{"formula": "KAmGeS4", "sg": "P2_1", "xc": "HSE06", "calculated least direct gap [eV]": 2.02}
{"formula": "Sr3Ce2ZrP6 (strontium cerium zirconium phosphide)", "sg": "C2/m", "xc": "HSE06", "calculated least direct gap [eV]": 1.19, "calculated band gap with spin-orbit coupling [eV]": 0.72}
{"formula": "Na3Cr3VO8", "sg": "C2", "xc": "HSE06", "calculated least direct gap [eV]": 3.03}
{"formula": "SnO (tin oxide)", "sg": "I4/m", "xc": "r²SCAN+rVV10", "calculated least direct gap [eV]": 1.48, "calculated band gap with spin-orbit coupling [eV]": 1.27, "experiment": "SnO (P4/nmm): smallest direct gap = 2.27 eV, band gap = 0.7 eV (indirect, approximate)"}
{"formula": "LiLaIn2Br6 (lithium lanthanum indium bromide)", "sg": "P2_1/c", "xc": "r²SCAN+rVV10", "calculated least direct gap [eV]": 3.18}
{"formula": "Tl4ICl3", "sg": "Cmmm", "xc": "HSE06", "calculated least direct gap [eV]": 2.58, "calculated band gap with spin-orbit coupling [eV]": 2.29, "calculated least direct gap with spin-orbit coupling [eV]": 2.29}
{"formula": "Rb2ThBr5Cl", "sg": "I4mm", "xc": "HSE06", "calculated least direct gap [eV]": 5.24, "calculated band gap with spin-orbit coupling [eV]": 5.10, "calculated least direct gap with spin-orbit coupling [eV]": 5.10}
{"formula": "LiMn(AsO4)(CO3)", "sg": "P2_1", "xc": "HSE06", "calculated least direct gap [eV]": 3.35}
{"formula": "CsCrTiF6", "sg": "C2", "xc": "HSE06", "calculated least direct gap [eV]": 2.97}
{"formula": "RnF4", "sg": "P2_1/c", "xc": "HSE06", "calculated least direct gap [eV]": 4.51, "calculated band gap with spin-orbit coupling [eV]": 4.41, "calculated least direct gap with spin-orbit coupling [eV]": 4.65}
{"formula": "C5H4CuO4", "sg": "P4_12_12", "xc": "HSE06", "calculated least direct gap [eV]": 4.12}
{"formula": "NbP4O12", "sg": "C2/c", "xc": "HSE06", "calculated least direct gap [eV]": 2.37}
{"formula": "Rb2UO4 (rubidium uranium oxide)", "sg": "I4/mmm", "xc": "HSE06", "calculated least direct gap [eV]": 3.96, "calculated band gap with spin-orbit coupling [eV]": 3.11, "calculated least direct gap with spin-orbit coupling [eV]": 3.57}
{"formula": "Co2TaS3 (cobalt tantalum sulfide)", "sg": "P2_1/m", "xc": "HSE06", "calculated least direct gap [eV]": 0.33}
{"formula": "TlRuH2Cl8", "sg": "P-1", "xc": "HSE06", "calculated least direct gap [eV]": 2.03}
{"formula": "Sr2MnHfO6", "sg": "I4/m", "xc": "HSE06", "calculated least direct gap [eV]": 3.46, "calculated band gap with spin-orbit coupling [eV]": 3.45}